Calculated properties

H_i defect in amorphous In-Mg-Zn oxide, cation ratio In:Mg:Zn = 3:1:2 (charge -1, H bonded to an O whose neighbours are Mg at 2.04 Å, Mg at 2.14 Å, In at 2.14 Å, next O at 1.67 Å from the H) was studied in r²SCAN (remark: a learned potential made the glass; this method's wavenumbers just missed their lab check), where its calculated harmonic O-H stretch frequency equals 3083 cm⁻¹, its length of the O–H bond equals 0.995 angstrom and its QTAIM charge of H equals 0.60 e.